DFT results

Crystal & Space group & System & Functional & Result \\
\hline
wurtzite ZnO & P63mc & Mn on Zn's site, charge +2, spin 3/2, about Cs symmetry, nucleus: Zn with 4 O at 1.94 to 2.13 Å, 3.28 Å from the atom with the most spin, mean of 3 alike & HSE & C$_{Q}$(⁶⁷Zn) 26.8 MHz; η$_{Q}$ 0.11; spin density integrated over the atom's Voronoi cell 0.003 electrons; s-orbital spin population in the atom's PAW sphere 0.001 electrons; integrated p spin density inside the atomic PAW sphere 0.002 electrons \\
InGaZnO4 & P2/m & Mg on Zn's site next to Zn on Ga's site, Ga and Zn ordered in rows, charge 0, spin 1/2, about C1 symmetry, nucleus: Zn with 4 O at 1.94 to 1.99 Å, part of the defect, 2.54 Å from the atom with the most spin & HSE & C$_{Q}$(⁶⁷Zn) 6.01 MHz; η$_{Q}$ 0.19; spin density integrated over the atom's Voronoi cell 0.007 electrons; s-orbital spin population in the atom's PAW sphere -0.005 electrons; integrated p spin density inside the atomic PAW sphere -0.006 electrons; d-projected spin magnetization within the atom's PAW sphere 0.019 electrons \\